With rev-vdW-DF2, we obtain for Pt(MeCp)Me3 adsorbed on W(110), with half a layer of O in threefold hollows (2×1) (associative (non-dissociative) adsorption at 0.88 nm⁻²) (remark: not checked against measurements) an adsorption energy (negative if bound) of -0.79 eV.